gas-phase dissociation GaEtCl⁻ → GaCl⁻ + C2H5 by ωB97M-V//ωB97X-D3(BJ) (remark: not checked against measurements) → reaction energy for dissociation at 0 K 2.36 eV
loss of AsH$_{3}$ from gas-phase GaCl(AsH$_{3}$)⁺ to form GaCl⁺ by ωB97M-V//ωB97X-D3(BJ) (remark: not checked against measurements) → reaction energy for dissociation at 0 K 1.57 eV
gas-phase dissociation Hf(CH2Ph)Cl3⁺ (rearranged) → Hf(CH2Ph)Cl2⁺ (rearranged) + Cl by ωB97M-V//ωB97X-D3(BJ) (remark: not checked against measurements) → reaction energy for dissociation at 0 K 3.12 eV
loss of PH$_{3}$ from gas-phase GaCl(PH$_{3}$)⁺ to form GaCl⁺ by ωB97M-V//ωB97X-D3(BJ) (remark: not checked against measurements) → reaction energy for dissociation at 0 K 1.67 eV
gas-phase dissociation ZnEt2(NCMe)⁻ → ZnEt(NCMe) + C2H5⁻, NCMe: acetonitrile by ωB97M-V//ωB97X-D3(BJ) (remark: not checked against measurements; the ion is at best metastable; a dipole-bound anion wouldn't show in this basis) → reaction energy for dissociation at 0 K 3.10 eV
the gas-phase dissociation ZnH(SiMe3)⁺ → Zn(SiMe3) + H⁺ by ωB97M-V//ωB97X-D3(BJ) (remark: not checked against measurements) → reaction energy for dissociation at 0 K 8.69 eV
the gas-phase dissociation TaCl(OMe)⁺ → TaCl + OCH3⁺ (rearranged) by ωB97M-V//ωB97X-D3(BJ) (remark: not checked against measurements; a ground state's spin is unsure) → reaction energy for dissociation at 0 K 5.22 eV
the gas-phase dissociation SiOF⁻ → SiF⁻ + O by ωB97M-V//ωB97X-D3(BJ) (remark: not checked against measurements) → reaction energy for dissociation at 0 K 7.85 eV
gas-phase dissociation AlMe2(O2CH)⁺ → AlMe(O2CH)⁺ + CH3 by ωB97M-V//ωB97X-D3(BJ) (remark: not checked against measurements) → reaction energy for dissociation at 0 K 0.86 eV
Ga(NH$_{2}$)$_{2}$⁻ formation by gas-phase elimination of atomic Cl from GaCl(NH$_{2}$)$_{2}$⁻ by ωB97M-V//ωB97X-D3(BJ) (remark: not checked against measurements) → reaction energy for dissociation at 0 K 3.51 eV
gas-phase dissociation Mo(NtBu)(NH2)2⁺ → Mo(NH2)2⁺ + NtBu by ωB97M-V//ωB97X-D3(BJ) (remark: not checked against measurements) → reaction energy for dissociation at 0 K 5.13 eV
reaction Mn(CO)$_{2}$⁺(g) → Mn(CO)(g) + CO⁺(g) by ωB97M-V//ωB97X-D3(BJ) (remark: not checked against measurements; unsure, as CCSD(T) disagrees; a ligand is only loosely held, with no true bond) → reaction energy for dissociation at 0 K 8.07 eV
gas-phase cleavage of the parent ion SiI$_{3}$⁺ into the fragment ion SiI$_{2}$⁺ and atomic I by ωB97M-V//ωB97X-D3(BJ) (remark: not checked against measurements) → reaction energy for dissociation at 0 K 2.92 eV
gas-phase dissociation SiH3(iPr)⁺ → SiH3⁺ + iPr by ωB97M-V//ωB97X-D3(BJ) (remark: not checked against measurements) → reaction energy for dissociation at 0 K 2.16 eV
the gas-phase dissociation AlH2(AsH3)⁻ → AlH(AsH3)⁻ (rearranged) + H by ωB97M-V//ωB97X-D3(BJ) (remark: not checked against measurements) → reaction energy for dissociation at 0 K 1.15 eV
the gas-phase dissociation Fe(CO)3(PH3)⁺ → Fe(CO)3 + PH3⁺ by ωB97M-V//ωB97X-D3(BJ) (remark: not checked against measurements; a ground state's spin is unsure) → reaction energy for dissociation at 0 K 4.46 eV
gas-phase dissociation MoO2Cl(NMe2)⁺ → MoO2Cl⁺ + NMe2 by ωB97M-V//ωB97X-D3(BJ) (remark: not checked against measurements) → reaction energy for dissociation at 0 K 3.90 eV
gas-phase unimolecular decomposition of the GaCl(AsH$_{3}$) cation to Ga(AsH$_{3}$) + Cl⁺ by ωB97M-V//ωB97X-D3(BJ) (remark: not checked against measurements) → reaction energy for dissociation at 0 K 9.30 eV
gas-phase dissociation AlMe(iPr)⁺ → AlMe⁺ + iPr by ωB97M-V//ωB97X-D3(BJ) (remark: not checked against measurements) → reaction energy for dissociation at 0 K 3.13 eV
separation of the isolated, weakly bound cluster anion InCl(OH$_{2}$)⁻ into In(OH$_{2}$) and Cl⁻ by ωB97M-V//ωB97X-D3(BJ) (remark: not checked against measurements) → reaction energy for dissociation at 0 K 1.54 eV
reaction AlF(NH$_{2}$)$_{2}$⁺(g) → AlF(NH$_{2}$)(g) + NH$_{2}$⁺(g) by ωB97M-V//ωB97X-D3(BJ) (remark: not checked against measurements) → reaction energy for dissociation at 0 K 6.25 eV
gas-phase dissociation FeI2(CO)3⁺ (rearranged) → FeI2(CO)2⁺ (rearranged) + CO by ωB97M-V//ωB97X-D3(BJ) (remark: not checked against measurements; a ground state's spin is unsure; spin-contaminated; lacks the spin-orbit correction) → reaction energy for dissociation at 0 K 0.19 eV
the gas-phase dissociation WO2(OiPr)2⁻ → WO2(OiPr) + OiPr⁻ by ωB97M-V//ωB97X-D3(BJ) (remark: not checked against measurements) → reaction energy for dissociation at 0 K 3.94 eV
gas-phase dissociation AsCl2(SMe)⁺ → AsCl(SMe)⁺ + Cl by ωB97M-V//ωB97X-D3(BJ) (remark: not checked against measurements) → reaction energy for dissociation at 0 K 1.65 eV
gas-phase dissociation Ir(NMe2)⁺ → Ir + NMe2⁺ by ωB97M-V//ωB97X-D3(BJ) (remark: not checked against measurements; a ground state's spin is unsure; the ion is taken intact, though it has a lower isomer) → reaction energy for dissociation at 0 K 4.28 eV
gas-phase cleavage of the parent ion GeCl$_{3}$⁺ into the fragment ion GeCl$_{2}$⁺ and atomic Cl by ωB97M-V//ωB97X-D3(BJ) (remark: not checked against measurements) → reaction energy for dissociation at 0 K 3.53 eV
the gas-phase dissociation thd⁻ → (CH3)3CCCHC(O)C(CH3)3⁻ + O, parent molecule: the neutral radical of the 2,2,6,6-tetramethyl-3,5-heptanedionato ligand by ωB97M-V//ωB97X-D3(BJ) (remark: not checked against measurements) → reaction energy for dissociation at 0 K 6.68 eV
the gas-phase dissociation BH(OEt)⁻ → B(OEt) + H⁻ by ωB97M-V//ωB97X-D3(BJ) (remark: not checked against measurements) → reaction energy for dissociation at 0 K 1.63 eV
the gas-phase dissociation Rh(hfac)(C2H4)2⁺ → Rh(C2H4)2 + hfac⁺ (rearranged), hfac: hexafluoroacetylacetonato by ωB97M-V//ωB97X-D3(BJ) (remark: not checked against measurements) → reaction energy for dissociation at 0 K 6.19 eV
gas-phase unimolecular decomposition of the IrOBr$_{2}$ cation to IrBr$_{2}$ + O⁺ by ωB97M-V//ωB97X-D3(BJ) (remark: not checked against measurements) → reaction energy for dissociation at 0 K 8.33 eV
gas-phase dissociation HfMeCl⁺ → HfCl + CH3⁺ by ωB97M-V//ωB97X-D3(BJ) (remark: not checked against measurements) → reaction energy for dissociation at 0 K 5.82 eV
gas-phase dissociation AlCl2(NEtMe)⁻ → AlCl2 + NEtMe⁻ by ωB97M-V//ωB97X-D3(BJ) (remark: not checked against measurements) → reaction energy for dissociation at 0 K 4.04 eV